{"compound": "Ag₂Zn₂AlGaTe₆", "space_group": "P1, no. 1", "method": "LDA", "remark": "doubtful: the gap is so narrow that the bands may be inverted", "electron effective mass m* [m_0]": 0.07}